Calculated properties

According to HSE06 on r2SCAN geometries, ZnSe (F-43m) with Cl on 6.25% of the Se sites (1.4×10²¹ cm⁻³) (periodic array of neutral dopants, at the undoped r2SCAN lattice, no spin-orbit coupling) (remark: not checked against measurements) has an impurity scattering potential for electrons (rms matrix element times cell volume) at q = 1.11 Å⁻¹ and 1.25 eV from the conduction band edge of 50 eV Å³.